Calculated properties

With MS-B86bl, we obtain for Al substituting for Sn (Al(Sn)) in SiSn in No. 53 (1 in 16) a mean density of states in a window of roughly ±0.4 eV centred on E_F of 0.092 states/eV per atom.

With DFT (r2SCAN), we obtain for AuTlSe in No. 12 (remark: doubtful: the average over energy may be far from the value at the Fermi level itself, and can even change the other way) a mean density of states in a window of roughly ±0.4 eV centred on E_F of 0.084 states/eV per atom.

Calculations on the (110) face of WAs in No. 109 (5.9 Å film) with DFT (r2SCAN) yield an electron work function of 4.5 eV.

With AM05, we obtain for Ag substituting for Zn (site 4 of 6) in MgZn3S2Se2 in P3m1 (1 in 18) (remark: doubtful) a total spin moment per cell of 0.270 μ_B and a maximum spin magnetic moment on a single atom of 0.040 μ_B.

Calculations on C substituting for B (C(B)) in Mn2LaBSi2 in No. 123 (1 in 4) with hybrid DFT (HSE06) (remark: doubtful: it includes the strain energy of another functional's geometry) yield a substitution energy of -2.1 eV.

With DFT (PBEsol), we obtain for Sn4AgAuNi2 in No. 12 a K_0 of 106 GPa.

Calculations on H substituting for O (H(O)) (next to 2 Sc and 1 Ta) in wolframite-type scandium orthotantalate (1 in 16) with r2SCAN+D3(BJ) (remark: doubtful: differences from other cells or methods may come from unequal k-meshes, smearings or other settings) yield a maximum spin magnetic moment on a single atom of 0.367 μ_B.

With EAM (force field), we obtain for PdCu7Co in No. 44 an aggregate shear-wave velocity V_S of 2.087 km s⁻¹ and a Debye temperature Θ_D from the average sound velocity of 304.3 K.